First-principles data

r2SCAN+rVV10//rev-vdW-DF2 run on CH3N* → CH2N* + H* on the Al-terminated θ-CuAl2(001) surface (remark: the same calculation in rev-vdW-DF2 missed its lab check) finished: energy barrier for the surface reaction from the adsorbed initial state = 1.41 eV
transition-state theory on r2SCAN+rVV10 run on glassy HfSiO4, one triplet O2 molecule, at one cell's bottleneck, in a ring of 3 Hf, 4 Si and 7 O atoms, centred 1.56 Å from the nearest atom of the undisturbed glass, closest contact O to O 2.44 Å (remark: not checked against measurements; a learned potential made the glass; the search can miss sites where the gas takes an electron or reacts; uncertain by an order of magnitude or more; a real film may be far more permeable) finished: log10 permeability coefficient (mol m⁻¹ s⁻¹ Pa⁻¹) for that cell at 25 °C, dilute gas = -39.8, log10 permeability coefficient (mol m⁻¹ s⁻¹ Pa⁻¹) for that cell at 200 °C, dilute gas = -30.7, log10 permeability coefficient (mol m⁻¹ s⁻¹ Pa⁻¹) for that cell at 400 °C, dilute gas = -26.1, log10 permeability coefficient (mol m⁻¹ s⁻¹ Pa⁻¹) for that cell at 900 °C, dilute gas = -21.3
ωB97M(2)//PBE0-D3(BJ) run on gas-phase reaction InH2(SiH3) → InH2 + SiH3 (remark: not checked against measurements) finished: DH_298 (bond dissociation enthalpy) = 264.5 kJ mol⁻¹
scalar-relativistic PBE0 run on pair of neutral Cr and Bi atoms in vacuum, lowest electronic state found, relative to the separate atoms (remark: not checked against measurements; lacks spin-orbit coupling, which matters here) finished: E_int at R = 1.8 Å = 6.791 eV, E_int at R = 2 Å = 1.893 eV, E_int at R = 2.2 Å = -0.275 eV, E_int at R = 2.4 Å = -1.141 eV
r2SCAN meta-GGA run on indium-doped wurtzite Ga0.75Sc0.25N (12.5% of cation sites), stress-free, one quasi-random Ga30Sc12In6N48 cell (remark: not checked against measurements) finished: lattice parameter a = 3.316 Å, c-axis lattice constant = 5.276 Å
r2SCAN+rVV10 run on clean C54-TiSi2(001), reaction Si(nPr)(OMe)3 → Si(nPr)(OMe)2* + OMe* (Si(nPr)(OMe)3 = trimethoxy(propyl)silane), 1.57 nm² cell (remark: the slab has a lower form) finished: Si–O separation at the saddle point for the bond that breaks = 2.19 Å, lower bound on the saddle-point imaginary frequency = 94 1/cm, ZPE correction to the transition-state energy, relative to the separated reactants = 0.00 eV
RPBE run on tetragonal CaAl4 in I4/mmm, No. 139, Cl replacing Ca (remark: not checked against measurements) finished: defect formation energy relative to the lowest-energy Cl site at the Al-rich limit where a native defect becomes spontaneous = 0.00 eV, defect formation energy relative to the lowest-energy Cl site at the Ca-rich limit where a native defect becomes spontaneous = 2.59 eV, relative formation energy of Cl (most stable site = 0) at chemical potentials midway between the two limits = 0.99 eV
HSE06 hybrid DFT run on GaN, Ga vacancy defect paired with interstitial H, in its lowest form at each charge (remark: not checked against measurements) finished: P_min (q = -2, E_F at VBM), lowest principal value of the elastic dipole tensor P_ij (P > 0 for expansion) = 0.5 eV, middle principal elastic dipole moment at charge -2, Fermi level at VBM (sign convention: positive expands the crystal) = 2.4 eV, largest principal value of the elastic dipole tensor in charge state -2 with the Fermi level at the VBM (positive for lattice expansion) = 6.3 eV
r2SCAN meta-GGA run on amorphous In-Zn oxide (In:Zn = 5:1), H atom (of a hydroxyl; nearest O at 0.990 and 1.88 Å; its O has In at 2.26 Å (which has 6 O), In at 2.32 Å (5 O), In at 2.41 Å (6 O)) at interstitial H (charge +1; as a hydroxyl; nearest metals In at 2.6 Å, In at 2.7 Å, In at 2.9 Å, In at 3.0 Å and In at 3.2 Å) (remark: such values missed their lab check, which had only other elements; a learned potential made the glass) finished: ²H C_Q = 0.225 MHz, EFG asymmetry parameter η = 0.09
scalar-relativistic ωB97M-V run on pair of neutral Si and Re atoms in vacuum, lowest electronic state found, relative to the separate atoms (remark: not checked against measurements) finished: E_int at R = 0.6 Å = 816.5 eV, E_int at R = 0.7 Å = 481.8 eV, E_int at R = 0.8 Å = 298.1 eV
LAK on r2SCAN geometries run on amorphous In-Ga-O with In:Ga = 1:5, In atom (neighbours O at 2.12, 2.14, 2.17, 2.24 and 2.45 Å; nearest metal Ga at 3.09 Å; 2.21 Å from the defect) with the most spin in its sphere at an O vacancy (charge +1; the missing O was bonded to 2 In and 2 Ga; nearest metals Ga at 2.1 Å, In at 2.2 Å, In at 2.2 Å, Ga at 2.6 Å and Ga at 3.1 Å) (remark: a learned potential made the glass; this form is never the stable one in HSE06) finished: site-projected s spin magnetisation (PAW sphere) = 0.066 electrons, p contribution to the atom's net spin in its projector augmented-wave (PAW) sphere = 0.037 electrons, on-site d spin population (PAW sphere) = 0.006 electrons
TASK on r2SCAN geometries run on CdS in P63mc, I1 stacking fault on (0001), under 2% tensile biaxial strain in the plane, repeated every 50 Å (remark: not checked against measurements) finished: calculated BGN = 0.021 eV, valence band maximum relative to that of the perfect crystal = 0.005 eV, conduction band minimum relative to that of the pristine bulk = -0.016 eV
HSE06 ΔSCF on r2SCAN+rVV10 geometries run on bare, unpassivated amorphous InGaZnO4, Cl atom (bonded to Si; Cl-Si 2.19 Å) of intact adsorbed Si2Cl6, coverage 0.86 per nm² (remark: not checked against measurements; one small patch, and a learned potential made the glass; at best metastable, as a reacted form is lower) finished: E_B(Cl 2p3/2) − E_B(Cl 2p3/2, Cl bonded to Si in Si2Cl6 gas) = -1.95 eV
PBEsol ΔSCF on r2SCAN+rVV10 geometries run on α-cristobalite SiO2(101) with 4.9 single silanols per nm², Cl atom (in ClH3MoO3; bonded to Mo) of the adsorbed product of the step O-MoCl2(OH)2* + H2O → O-MoCl(OH)3* + HCl (earlier: MoCl5 binds at O-H and loses Cl as HCl, then H2O replaces the grafted group's Cl with OH, releasing HCl (twice)), coverage 0.61 per nm² (remark: its lab check passed, but had no case like this; the product may have lower forms) finished: Cl 2p3/2 core-level binding energy (CLBE, from the surface's pre-adsorption vacuum level, aligned to one measured peak) = 204.06 eV
PBEsol (partly with r2SCAN force constants) + T-matrix and Boltzmann transport run on α-Ga2O3 in R-3c, N on O's site, charge -1, no free-carrier scattering, averaged over directions (remark: the same calculation in r2SCAN missed its lab check on dopants that give free carriers; the defect's scattering is probably a little low) finished: lattice thermal conductivity (LTC) with 1 × 10^17 defects/cm^3 at room temperature = 15.3 W m-1 K-1, κ_ph (T = 300 K, n_def = 1 × 10¹⁸ cm⁻³) = 15.2 W m-1 K-1, κ_L at room temperature with 1 × 10¹⁹ defects/cm³ = 15.2 W m-1 K-1, phonon thermal conductivity at room temperature and a defect density of 1 × 10²⁰ cm⁻³ = 14.9 W m-1 K-1, κ_L at room temperature with 1 × 10²¹ defects/cm³ = 12.9 W m-1 K-1
DD-RSH-CAM run on h-BN, interstitial H (remark: this method missed its lab check) finished: (+1/-1) charge transition level above the VBM = 3.83 eV, (+1/-1) charge transition level below the CBM = 2.90 eV